LAK on r2SCAN geometries gives a Ga atom (bonded to 5 O; 3.59 Å from the defect) at an O vacancy holding two H (charge +2; as one H on metal and a hydroxyl; the missing O was bonded to 1 Ga and 3 Zn; nearest metals Zn at 1.8 Å, Zn at 1.9 Å, Zn at 2.7 Å, Ga at 3.1 Å and In at 3.4 Å) in a-InGaZnO4 (remark: such values missed their lab check; a learned potential made the glass) a nuclear quadrupole coupling constant C_Q of ⁷¹Ga of 23.0 MHz.